First-principles data

| Crystal | Space group | Method | Formation energy [eV/atom] | expt. |
|---|---|---|---|---|
| monoclinic Nb2Se | No. 12 | r²SCAN | -0.6 | - |
| orthorhombic Mg3Cr2F12 | No. 18 | r²SCAN | -3.5 | - |
| orthorhombic Ti11RuO24 | No. 21 | r²SCAN+U | -3.1 | - |
| tetragonal YSc4SbAs4 | No. 87 | GGA-PBEsol | -1.3 | - |
| hexagonal Zr4AsN3 | No. 194 | r²SCAN | -1.7 | - |
| Sr3CuO2(O2)2 | P21/c | r²SCAN+U+rVV10 | -2.1 | - |
| 2H-WS2 | No. 194 | r²SCAN | -0.9 | formation enthalpy -62 kcal/mol (298 K) |
| Y3Si2 | R-3 | r²SCAN | -0.8 | - |
| monoclinic Sc2O2Se | No. 11 | HSE | -3.1 | - |
| Sr2C3 | I-43d | r²SCAN | -0.1 | - |
| Al2HfS4 | P63/mmc | r²SCAN+D4 | -1.3 | - |
| tetragonal Ta4Pb | No. 129 | r²SCAN | 0.1 | - |
| orthorhombic CuInZrSe2S | No. 63 | r²SCAN+rVV10 | -1.0 | - |
| orthorhombic Cr2Mo3O12 | Pbcn | r²SCAN+U | -2.1 | - |
| rhombohedral ScTi6Ru7 | No. 148 | r²SCAN | -0.8 | - |
| cubic B4As3P | No. 215 | HSE | -0.2 | - |
| triclinic Zn7Al22O40 | No. 1 | r²SCAN | -3.0 | - |
| rhombohedral LiPaO3 | No. 166 | r²SCAN+rVV10 | -3.4 | - |
| monoclinic MgIn10Se10S6 | No. 8 | r²SCAN | -0.8 | - |
| monoclinic ZrTi5N4 | No. 12 | r²SCAN | -1.6 | - |
| orthorhombic ZnAlSbTe | No. 17 | r²SCAN | -0.4 | - |
| rhombohedral KNaBa7Al12O24Te | No. 160 | r²SCAN | -3.1 | - |
| monoclinic Na2MgNb4O8 | No. 10 | r²SCAN | -2.6 | - |
| tetragonal LiCa2ZnN | No. 123 | r²SCAN | -0.4 | - |
| orthorhombic Mg4ZnO5 | No. 65 | r²SCAN | -2.7 | - |
| MgSeO3·3H2O | P213 | r²SCAN | -1.3 | - |
| tetragonal LiAlP4 | No. 76 | r²SCAN | -0.4 | - |
| tetragonal Cs2MgCl4 | No. 139 | r²SCAN+rVV10 | -2.3 | - |
| orthorhombic LiCaSb | No. 62 | r²SCAN+rVV10 | -1.1 | - |
| orthorhombic Ti3Cr2Si3 | No. 63 | r²SCAN | -0.5 | - |
| Ca5Ge2Po2 | I41/acd | r²SCAN | -1.2 | - |
| monoclinic NaLi2TaSi4O12 | No. 5 | r²SCAN | -2.9 | - |